{"compound": "TiSn2TaS8", "space_group": "P2/m", "method": "SOGGA", "remark": "doubtful: it includes the strain energy of another functional's geometry", "formation energy from the elements [eV per atom]": -0.76}
{"compound": "Ba4Bi7Sb", "space_group": "P2/m", "method": "r2SCAN", "formation energy from the elements [eV per atom]": -0.67}
{"compound": "HfPo", "space_group": "P6_3/mmc", "method": "HSE06", "remark": "doubtful: it includes the strain energy of another functional's geometry", "formation energy from the elements [eV per atom]": -0.25}
{"compound": "La4H3F9", "space_group": "Cm", "method": "LDA", "remark": "doubtful: it includes the strain energy of another functional's geometry", "formation energy from the elements [eV per atom]": -3.42}